First-principles data

| crystal | system | theory | remark | result |
|---|---|---|---|---|
| H interstitial in amorphous In-Ga-Zn-O (In:Ga:Zn = 2:3:1) | 174-atom supercell, sample 2 | r2SCAN meta-GGA | a learned potential made the glass; not checked against measurements | E_mean over all O sites − E_min (lowest found), charge state +1 1.34 eV; σ_E over all O sites, q = +1 0.43 eV |
| O vacancy in low-density a-InGaZnO₄ (density 4.75 g/cm³) | 168-atom supercell, sample 3 | r2SCAN meta-GGA | a learned potential made the glass; not checked against measurements | ⟨E⟩ over all locally relaxed O sites minus E of the most stable configuration found, charge state +2 1.97 eV; standard deviation of the energy over all O sites at charge +2, each only locally relaxed 0.80 eV |
| V_O defect in amorphous Ga₂O₃ | 180-atom supercell, sample 5 | r2SCAN meta-GGA | a learned potential made the glass; not checked against measurements | ⟨E⟩ over all locally relaxed O sites minus E of the most stable configuration found, charge state +2 2.20 eV; standard deviation of the energy over all O sites at charge +2, each only locally relaxed 0.85 eV |
| oxygen vacancy (V_O) in amorphous indium gallium oxide with In:Ga = 1:2 | 180-atom supercell, sample 8 | r2SCAN meta-GGA | a learned potential made the glass; not checked against measurements | ⟨E⟩ over all locally relaxed O sites minus E of the most stable configuration found, charge state +2 2.27 eV; standard deviation of the energy over all O sites at charge +2, each only locally relaxed 0.87 eV |
| O-site vacancy in amorphous quaternary In–Ga–Zn–O, In:Ga:Zn = 10:1:1 | 177-atom supercell, sample 7 | r2SCAN meta-GGA | a learned potential made the glass; not checked against measurements | ⟨E⟩ over all locally relaxed O sites minus E of the most stable configuration found, charge state +2 1.56 eV; standard deviation of the energy over all O sites at charge +2, each only locally relaxed 0.67 eV |